{"compound": "Se4Ti5", "space_group": "No. 87", "method": "r²SCAN", "shear modulus [GPa]": 44, "Young's modulus [GPa]": 113}
{"compound": "Gd2Ir3Pt", "space_group": "R-3m", "method": "r²SCAN", "shear modulus [GPa]": 89, "Young's modulus [GPa]": 232}
{"compound": "B1 FK", "method": "r2SCAN+rVV10", "shear modulus [GPa]": 19, "Young's modulus [GPa]": 48, "expt.": "shear modulus 16.88 GPa (rock salt, 298 K, Hill average of single-crystal constants, ultrasonic pulse), Young's modulus 41 GPa"}
{"compound": "AlGd2Li", "space_group": "No. 225", "method": "r²SCAN", "shear modulus [GPa]": 28.2, "Young's modulus [GPa]": 70}